First-principles data

Crystal; Space group; System; Functional; Result
Cr2Ta2C3; C2/m; +3% biaxial strain in the (010) plane; HSE06 hybrid DFT; computed E_g 0.0 eV
ordered CuBS1.5Se0.5; No. 5; -; r2SCAN meta-GGA; harmonic average of the effective mass of holes over crystal directions 0.510 m₀
YAl2CNO; No. 166; on the lattice of ScAl2CNO; DFT (PBEsol); lowest optical phonon frequency at Γ (imaginary shown as negative) 93.25 1/cm
InScCu4; No. 216; -; r2SCAN meta-GGA; computed E_g 0.0 eV